Simulation summary

DFT-PBEsol run on ScAl3N4 in P-43m, on the lattice of GaAl3N4 finished: average nearest-neighbor distance = 1.894 Å, mean bond length between the Sc site and its 4 nearest neighbours = 2.008 Å
PBE+D3(BJ) run on In2GaSe3 in C2/m, -4.5% biaxial strain in the (001) plane, other dimensions held finished: average nearest-neighbor distance = 2.533 Å, distance from indium to the closest atom in its first coordination shell = 2.575 Å, largest In–ligand distance in the first coordination shell = 2.696 Å
DFT-PBE run on Hf2ZrTiO8 in I-42m, +1.6% uniaxial strain along [100], other dimensions held finished: average nearest-neighbor distance = 1.988 Å, distance from hafnium to the closest atom in its first coordination shell = 2.053 Å, largest Hf–ligand distance in the first coordination shell = 2.063 Å
DFT-PBEsol run on KYTi2O6 in I-42m, on the lattice of KYSn2O6 finished: average nearest-neighbor distance = 2.140 Å, mean bond length between the Ti site and its 6 nearest neighbours = 2.036 Å
DFT-PBE run on MgZn5O6 in P31m, -2.25% biaxial (0001) strain at constant perpendicular cell length finished: average nearest-neighbor distance = 1.965 Å, distance from magnesium to the closest atom in its first coordination shell = 1.951 Å, largest Mg–ligand distance in the first coordination shell = 1.961 Å
DFT-PBEsol run on CsKFCl in P4/mmm, lattice parameters set to CsRbFCl values finished: average nearest-neighbor distance = 3.094 Å, mean bond length between the K site and its 6 nearest neighbours = 3.214 Å
DFT-PBEsol run on Zr2HfN3 in P-3m1, on the lattice of Zr2TiN3 finished: average nearest-neighbor distance = 2.211 Å, mean bond length between the Hf site and its 6 nearest neighbours = 2.200 Å
DFT-PBEsol run on SrZr3O6 in P4/mmm, on the lattice of SrTi3O6 finished: average nearest-neighbor distance = 2.062 Å, average distance from the Zr site to its first coordination shell = 2.255 Å
DFT-PBE run on IrSi in Pm-3m, on the lattice of CoSi finished: average nearest-neighbor distance = 2.412 Å, mean bond length between the Ir site and its 8 nearest neighbours = 2.412 Å
DFT-r2SCAN run on zinc-blende HgSe in F-43m, +1.5% biaxial strain in the (001) plane, other dimensions held finished: average nearest-neighbor distance = 2.704 Å, distance from mercury to the closest atom in its first coordination shell = 2.704 Å, largest Hg–ligand distance in the first coordination shell = 2.704 Å
DFT-PBEsol run on CuAu-ordered GaSb0.5As0.5, +1.6% biaxial (100) strain at constant perpendicular cell length finished: average nearest-neighbor distance = 2.555 Å, distance from arsenic to the closest atom in its first coordination shell = 2.523 Å, largest As–ligand distance in the first coordination shell = 2.537 Å
DFT-PBEsol run on anti-Ruddlesden-Popper Sr4Sb2O, +2.25% shear deformation between [100] and [001] finished: average nearest-neighbor distance = 2.829 Å, distance from oxygen to the closest atom in its first coordination shell = 2.469 Å, largest O–ligand distance in the first coordination shell = 2.469 Å
PBE+D3(BJ) run on TiPtSSe3 in P3m1, on the lattice of SnPtSSe3 finished: average nearest-neighbor distance = 2.532 Å, mean bond length between the Ti site and its 6 nearest neighbours = 2.563 Å
rVV10 run on GeSb2S2Te2 in R3m, +3% biaxial (0001) strain at constant perpendicular cell length finished: average nearest-neighbor distance = 2.907 Å, distance from antimony to the closest atom in its first coordination shell = 2.966 Å, largest Sb–ligand distance in the first coordination shell = 3.061 Å
DFT-PBEsol run on TaMn3Zn4 in Cmmm, +1.5% biaxial (100) strain at constant perpendicular cell length finished: average nearest-neighbor distance = 2.614 Å, distance from tantalum to the closest atom in its first coordination shell = 2.623 Å, largest Ta–ligand distance in the first coordination shell = 2.801 Å
DFT-PBEsol run on YGa2InN4 in I-4m2, lattice parameters set to YSc2InN4 values finished: average nearest-neighbor distance = 2.169 Å, mean bond length between the Ga site and its 6 nearest neighbours = 2.254 Å